transition-state theory on r2SCAN+rVV10 predicts that HfCl4 adsorbed on a full inhibitor layer of aniline (bound by aniline + OH* → C6H6N* + H2O; 4.2 per nm²), less one molecule per cell, on amorphous HfO2 surface with an OH density of 6.7 nm⁻² (1.19 nm² supercell) (remark: not checked against measurements; it binds more strongly between the inhibitors; one patch of a glass that a learned potential made; rates may be too high at low temperature; with estimated vibrations) has an activation energy for molecular desorption from the Arrhenius equation at 250 °C of 0.78 eV, a log10(A_des / s⁻¹) for molecular desorption at 250 °C of 18.2, a log10 of the molecular desorption rate constant in s⁻¹ at 150 °C of 8.9, a log10 of the molecular desorption rate constant in s⁻¹ at 250 °C of 10.7 and a log10 of the molecular desorption rate constant in s⁻¹ at 350 °C of 11.9.